First-principles data

Task: estimate the r2SCAN result for a (110)-oriented orthorhombic Be2WMoN4 surface (space group Pmn21, No. 31).
Answer: surface formation energy 2.44 J m-2

Task: estimate the r2SCAN result for a (100)-oriented tetragonal AgInSiSe4 surface (space group I-4, No. 82).
Answer: surface formation energy 0.37 J m-2

Q: What does r2SCAN give for a (331)-oriented cubic MoCoGe surface (space group F-43m, No. 216)?
A: The surface formation energy is 1.81 J m-2.

Task: estimate the r2SCAN result for a (010)-oriented triclinic Be8Ge8BiP15 surface (space group P1, No. 1).
Answer: surface formation energy 1.02 J m-2